First-principles data

crystal, space group, case, functional, remark, result
SrGa₂O₄ (strontium gallate), #14, "N substitutional on O, Wyckoff position 4e at (0.45, 0.14, 0.47)", r²SCAN with HSE06 band edges, -, (0/−) CTL above the VBM 2.98 eV; (0/−) CTL below the CBM 1.54 eV
SnZnSbAs, #9, antisite Sn on the Zn sublattice, HSE, further charges may be stable, (2+/+) CTL above the VBM 0.50 eV; (2+/+) CTL below the CBM 0.01 eV; (+/0) CTL above the VBM 0.51 eV; (+/0) CTL below the CBM 0.00 eV
Sc2S3, P-1, "Zn on Sc's site, site 2i at 0.33 0.33 0", r²SCAN with HSE06 band edges, further charges may be stable, (+/−) CTL above the VBM 0.24 eV; (+/−) CTL below the CBM 1.99 eV
AlHg₂CuS₄, #82, "Li substitutional on Hg, Wyckoff position 2c at (0, 0.5, 0.25)", HSE, -, (0/−) CTL above the VBM 0.05 eV; (0/−) CTL below the CBM 1.29 eV
Cd₃Mg₂TeS₄, #119, "F substitutional on S, 4f position, fractional coordinates 0, 0.5, 0.64", r²SCAN+rVV10 with HSE06 band edges, -, (+/−) CTL above the VBM 1.25 eV; (+/−) CTL below the CBM 0.52 eV
baddeleyite-type hafnium oxide, -, S-S pair (S_O–S_O), HSE, a level of S_O–S_O may be missing, (4+/2+) CTL above the VBM 1.52 eV; (4+/2+) CTL below the CBM 4.17 eV; (2+/0) CTL above the VBM 2.46 eV; (2+/0) CTL below the CBM 3.23 eV; (0/−) CTL above the VBM 5.49 eV; (0/−) CTL below the CBM 0.19 eV
zinc-blende CdTe, F-43m, Te vacancy, r²SCAN, -, (2+/0) CTL above the VBM 0.78 eV
ordered Hf₀.₅Zr₀.₅O₂, #7, "Ti-Al pair (Ti_Hf–Al_Hf), ordered alloy phase", PBE0, Al_Hf–Ti_Hf can rearrange into a lower defect, (0/−) CTL above the VBM 1.44 eV; (−/2−) CTL above the VBM 4.31 eV; (2−/3−) CTL above the VBM 5.61 eV